At the PET-OMat-S (machine-learned potential) level, MgRhSb (F-43m, No. 216) (remark: without LO-TO splitting) shows a top zone-centre optical mode of 239 cm-1.

At the PET-MAD-S 1.6 (machine-learned potential) level, Nb2Si(100) (I4/mcm, No. 140) (12.3 Å film) shows an E_surf of 3.23 J/m².